Simulation summary

Task: estimate the r2SCAN result for Nb36NiSr5O96 (Pm, monoclinic).
Answer: mean atomic volume 13 Å^3/atom